compound, symmetry, case, method, energy relative to the unstrained cell [meV/atom], "mean in-plane stress, positive in tension [GPa]"
GaInBP3, #156, "(0001) plane strained biaxially by +1%, remaining dimensions unchanged", DFT-PBEsol, 1.971, 1.853
Sr2Au, Pnnm, +1.2% biaxial strain in the (010) plane, PET-MAD-S 1.6 (machine-learned potential), 0.938, 0.304